Computed values

[r²SCAN+rVV10] cubic CoSi₂(110) on top of tetragonal HgCdTe₂(112) [zincblende (110)]: shortest interfacial contact distance = 2.44 angstrom, interface dipole = 0.47 eV